Computed values

According to r²SCAN, Mo<sub>2</sub>TmLiO<sub>8</sub> (space group P2/c) (non-spin-polarized) has a bulk modulus of 92 GPa. According to r²SCAN, BaIn2P2 (space group P21/m) has a bulk modulus of 44 GPa.